DFT results

Task: estimate the r²SCAN result for a Zn atom (bonded to 4 O; 2.55 Å from the defect) at interstitial H (charge -1; as a hydroxyl; nearest metals Zn at 2.3 Å, In at 2.4 Å, Zn at 2.5 Å, Zn at 2.6 Å and In at 3.1 Å) in a-In-Zn-O (cation ratio In:Zn = 1:2) (remark: not checked against measurements; a learned potential made the glass; it may ionize in a larger cell; metals trap two of the electrons, and in HSE06 such forms are almost never as stable as charge +1; includes a lasting rearrangement of the glass; without the cell's charged background, about 0.2 eV higher per unit of positive charge; with the core hole its sign may differ).
Answer: initial-state Zn 1s core-level shift (CLS) from the mean Zn binding energy in the defect-free film -0.04 eV and Zn 1s binding energy shift without final-state effects, relative to the same atom in the absence of the defect 0.19 eV